DFT results

amorphous InGaZnO4 (cooled at 3 K/ps), O atom (bonded to 2 In, 1 Ga and 1 Zn; 3.16 Å from the defect) at interstitial H (charge -1; as H on metal; nearest metals In at 1.9 Å, Zn at 1.9 Å, Zn at 2.5 Å, In at 3.2 Å and In at 3.3 Å) / HSE06 on r2SCAN geometries (remark: such values missed their lab check; a learned potential made the glass; usually not the lowest form at this charge; includes a lasting rearrangement of the glass) / ¹⁷O quadrupole coupling constant (C_Q): 2.03 MHz
amorphous In-Ga-Zn oxide (In:Ga:Zn = 3:1:2), O atom (bonded to 2 In and 1 Ga; 3.30 Å from the defect) at interstitial H (charge -1; as H on metal; nearest metals In at 1.7 Å, Ga at 1.9 Å, Zn at 2.9 Å, Ga at 3.0 Å and Ga at 3.2 Å) / HSE06 on r2SCAN geometries (remark: such values missed their lab check; a learned potential made the glass; usually not the lowest form at this charge) / ¹⁷O quadrupole coupling constant (C_Q): 5.93 MHz